Simulation summary

compound & space group & case & functional & result \\
\hline
one Ag atom on free-standing monolayer 1H-MoS2 with one S vacancy in the upper face, at 2% biaxial tension & - & where it lands from below & r2SCAN+rVV10 & net Bader charge of Ag 0.55 e; Ag magnetic moment (Hirshfeld) 0.00 μB; net spin magnetization 1 μB; nearest-neighbour Ag–S distance 2.60 angstrom \\
one Ag atom on a free-standing graphene monolayer with a divacancy and 4 substitutional N at its rim & - & adatom at its binding site & r2SCAN+rVV10 & net Bader charge of Ag 0.66 e; nearest-neighbour Ag–N distance 2.29 angstrom \\
TaC (tantalum carbide) & Fm-3m, cubic & Ag interstitial migration & DFT (r2SCAN) & Q$_{B}$(Ag, TS) from Bader charge analysis -0.03 e; local magnetic moment on Ag in the transition state 0.0 μB; saddle-point relaxation volume 26.9 Å^3; shortest Ag–C separation in the transition-state geometry 1.96 angstrom; shortest Ag–Ta separation in the transition-state geometry 2.28 angstrom \\